Calculated properties

HfFeAl$_{5}$ (space group P4/mmm, No. 123) by rev-vdW-DF2 => density of states within about 0.4 eV of the Fermi level 0.408 states/eV per atom
rock-salt LaS (space group Fm-3m) by r²SCAN+D3(BJ)-ATM => density of states within about 0.4 eV of the Fermi level 0.487 states/eV per atom
La2Sc2Ge2N (space group I4/mmm) by BEEF-vdW (remark: doubtful: the average over energy may be far from the value at the Fermi level itself, and can even change the other way) => density of states within about 0.4 eV of the Fermi level 0.689 states/eV per atom
Y$_{3}$Zn$_{9}$Al$_{2}$ (space group C2/m, No. 12), neutral yttrium vacancy (VY) (17-fold site), supercell size: 28 atoms by r²SCAN+SOC => density of states within about 0.4 eV of the Fermi level 0.455 states/eV per atom
Si$_{4}$GeSn$_{3}$ (space group Cm, No. 8) by r²SCAN-L => density of states within about 0.4 eV of the Fermi level 0.074 states/eV per atom
Zn$_{2}$Pt$_{16}$Si$_{9}$ (space group P1, No. 1), dopants close together by r²SCAN => density of states within about 0.4 eV of the Fermi level 0.211 states/eV per atom
Fe$_{4}$PdNi$_{7}$ (space group P$\bar{1}$, No. 2) by r²SCAN => density of states within about 0.4 eV of the Fermi level 0.779 states/eV per atom, spin polarisation near the Fermi level -64.82 %, largest spin moment on one atom 3.102 μB
Ba$_{2}$Ag$_{3}$GaSn$_{4}$ (space group P$\bar{4}$m2, No. 115), indium on the silver site (InAg) (4-fold site), 1/12 substitution by HSE06 => density of states within about 0.4 eV of the Fermi level 0.315 states/eV per atom
Ag$_{2}$Cu$_{4}$O$_{7}$F (space group P1, No. 1), dopants close together by HSE06 => density of states within about 0.4 eV of the Fermi level 0.277 states/eV per atom
NbRu$_{2}$Al (space group Fm$\bar{3}$m, No. 225), manganese on the niobium site (MnNb), 1/8 substitution by HSE06 => density of states within about 0.4 eV of the Fermi level 0.095 states/eV per atom, spin polarisation near the Fermi level 60.34 %, net spin moment of the cell 2.059 μB, largest spin moment on one atom 3.717 μB
CaRuFeP$_{2}$ (space group I$\bar{4}$m2, No. 119), tellurium on the phosphorus site (TeP), 1/10 substitution by PBEsol => density of states within about 0.4 eV of the Fermi level 0.444 states/eV per atom
BaSrPtGe (space group R3m, No. 160), gallium on the germanium site (GaGe), 1/7 substitution by optB88-vdW => density of states within about 0.4 eV of the Fermi level 0.798 states/eV per atom
Ir$_{3}$Cu (space group C2/m, No. 12) by HISS => density of states within about 0.4 eV of the Fermi level 0.454 states/eV per atom
La5Ag2Zn (space group I4/mcm), neutral La-on-Ag antisite, 32-atom cell by PBEsol => density of states within about 0.4 eV of the Fermi level 1.123 states/eV per atom
CaAu$_{2}$In (space group Fm$\bar{3}$m, No. 225), neutral calcium on the gold site (CaAu), supercell size: 32 atoms by HSE12 => density of states within about 0.4 eV of the Fermi level 0.323 states/eV per atom
Sr$_{2}$Au$_{4}$ZnGe$_{3}$ (space group P$\bar{4}$m2, No. 115), neutral germanium interstitial (Ge$_{i}$), supercell size: 30 atoms by PBEsol => density of states within about 0.4 eV of the Fermi level 0.360 states/eV per atom
Pt$_{3}$S$_{2}$Se$_{2}$Te$_{2}$ (space group P3m1, No. 156), phosphorus on the sulfur site (PS) (site 2 of 2), 1/8 substitution by optB88-vdW => density of states within about 0.4 eV of the Fermi level 0.293 states/eV per atom
Ta5Ga3 (space group I4/mcm) by HSE12s => density of states within about 0.4 eV of the Fermi level 0.467 states/eV per atom
Nb$_{2}$WMoSe$_{8}$ (space group P$\bar{6}$m2, No. 187), tantalum on the niobium site (TaNb), 1/6 substitution by rVV10 => density of states within about 0.4 eV of the Fermi level 0.434 states/eV per atom
ZrTi$_{7}$N$_{8}$ (space group Cmmm, No. 65) by r²SCAN => density of states within about 0.4 eV of the Fermi level 0.410 states/eV per atom
Cr4BC (space group I422) by r²SCAN-L => density of states within about 0.4 eV of the Fermi level 0.851 states/eV per atom, energy of mixing from Cr2B and Cr2C in the I4/mcm structure 4.021 meV/atom
Fe2Pd3Ni3 (space group Pmmm), neutral O interstitial, 32-atom cell by WC => density of states within about 0.4 eV of the Fermi level 0.928 states/eV per atom, spin polarisation near the Fermi level -57.91 %, net spin moment of the cell 36.83 μB, largest spin moment on one atom 3.014 μB
LiNi$_{2}$Si (space group Fm$\bar{3}$m, No. 225), gallium on the silicon site (GaSi), 1/8 substitution by PBEsol => density of states within about 0.4 eV of the Fermi level 0.543 states/eV per atom
Fe$_{6}$CoPt (space group P4/mmm, No. 123), manganese on the iron site (MnFe) (site 3 of 3), doped with 16.7% manganese by r²SCAN => density of states within about 0.4 eV of the Fermi level 0.541 states/eV per atom, spin polarisation near the Fermi level -53.22 %, net spin moment of the cell 20.33 μB, largest spin moment on one atom 3.522 μB
HfZrTa2Se8 (space group Cm), W substituting for Ta (site 2 of 2), 1 in 4 by r²SCAN => density of states within about 0.4 eV of the Fermi level 0.339 states/eV per atom
Nb$_{4}$NiAs (space group P4/mcc, No. 124) by HSE06 => density of states within about 0.4 eV of the Fermi level 0.575 states/eV per atom
ZrTiZn4 (space group F-43m), neutral Ti-on-Zr antisite, 24-atom cell by HSE06 => density of states within about 0.4 eV of the Fermi level 0.322 states/eV per atom, spin polarisation near the Fermi level 1.99 %, net spin moment of the cell 11.19 μB, largest spin moment on one atom 1.528 μB
Sr$_{2}$NiGe (space group R3m, No. 160), aluminum on the germanium site (AlGe), 1/7 substitution by PBEsol => density of states within about 0.4 eV of the Fermi level 0.852 states/eV per atom
NbWSSe$_{3}$ (space group Pmn2$_{1}$, No. 31), tellurium on the sulfur site (TeS), 1/4 substitution by OFR2 => density of states within about 0.4 eV of the Fermi level 0.442 states/eV per atom
Zr$_{2}$Ir (space group I4/mcm, No. 140) by r²SCAN => density of states within about 0.4 eV of the Fermi level 0.976 states/eV per atom
Ti$_{4}$AuZnC$_{2}$ (space group P$\bar{6}$m2, No. 187), nitrogen on the carbon site (NC), 1/8 substitution by HSE06 => density of states within about 0.4 eV of the Fermi level 0.451 states/eV per atom
B2 PdIn, beryllium on the palladium site (BePd), 1/16 substitution by r²SCAN+SOC => density of states within about 0.4 eV of the Fermi level 0.313 states/eV per atom